Calculated properties

Task: estimate the DFT (PBEsol) result for InLiMg₂Se₄ (space group Cm, monoclinic).
Answer: formation enthalpy -1.0 eV atom⁻¹

Task: estimate the DFT (LDA) result for NaS₃Sb (space group Cmc2₁, orthorhombic).
Answer: formation enthalpy -0.6 eV atom⁻¹

Q: What does DFT (r2SCAN) give for MoPTi (space group Pmmn, orthorhombic) (remark: doubtful: it includes the strain energy of another functional's geometry)?
A: The formation enthalpy is -0.8 eV atom⁻¹.

Q: What does WC give for Al₄As₂GaSb₃ (space group R3m, rhombohedral) (remark: doubtful: it includes the strain energy of another functional's geometry)?
A: The formation enthalpy is -0.2 eV atom⁻¹.

Task: estimate the DFT (r2SCAN) result for Ag₃AuTe₂Y₄ (space group Imm2, orthorhombic).
Answer: formation enthalpy -0.8 eV atom⁻¹

Q: What does rVV10 give for Ge₄Se₄SnTe (space group R3m, rhombohedral)?
A: The formation enthalpy is -0.3 eV atom⁻¹.

Task: estimate the DFT (LDA) result for HfMoO₆W (space group P312, trigonal) (remark: doubtful).
Answer: formation enthalpy -2.7 eV atom⁻¹

Task: estimate the DFT (LDA) result for SrMg2Y (space group Fm-3m).
Answer: formation enthalpy 0.0 eV atom⁻¹

Task: estimate the HSE06+D3(BJ) result for Br₂ClI₆Sc₃ (space group Cm, monoclinic).
Answer: formation enthalpy -1.7 eV atom⁻¹

Task: estimate the RPA@r²SCAN result for GeVZr (space group I4/mmm, tetragonal).
Answer: formation enthalpy -0.7 eV atom⁻¹

Q: What does WC give for LuInO2F2 (space group Pc) (remark: doubtful: it includes the strain energy of another functional's geometry)?
A: The formation enthalpy is -3.0 eV atom⁻¹.

Task: estimate the DFT (PBEsol) result for PbSiO4 (space group C2221).
Answer: formation enthalpy -1.7 eV atom⁻¹